Computed values

## ordered SnS0.4Te0.6 (space group R-3m)
PET-OMAD-S (machine-learned potential) results
volume: 27.8 Å³ per atom

## cubic double perovskite Sr2AlTaO6, biaxially strained by +0.5% in the (110) plane
PET-OMAD-S (machine-learned potential) results
volume: 11.8 Å³ per atom

## Fe2Pt (space group P-3m1), under an applied pressure of 20 GPa
MEAM (force field) results
volume: 11.7 Å³ per atom

## BaMgZn2 (space group R3m), uniaxially strained by -1% along [0001]
DFT-r2SCAN results
volume: 27.3 Å³ per atom